Calculated properties

[RPBE ΔSCF on r2SCAN+rVV10 geometries] adsorbate-free Cu(100), surface Cu atom (bonded to 8 Cu, and to 2 C of the adsorbate; level with the adsorbate-free surface's top heavy atom; one of 2 alike) beside intact adsorbed aniline, 0.99 nm⁻² coverage (remark: its lab check passed, but had no case like this): Cu 2p3/2 binding energy (referenced to the Fermi level, calibrated to one measured line) = 932.77 eV, Cu 2p3/2 core-level shift with respect to the substrate line = -0.04 eV